Simulation summary

Calculations on BaPdF6 (#148) with r2SCAN yield a V/N of 15.7 Å³ per atom.
With r2SCAN, we obtain for NbRhIrIn (#119) a V/N of 16.1 Å³ per atom.
Calculations on C12H14O2 (#2) with r²SCAN+rVV10 yield a V/N of 8.0 Å³ per atom.
With r²SCAN+rVV10, we obtain for Ta10TeSe3 (P4mm) a V/N of 19.3 Å³ per atom.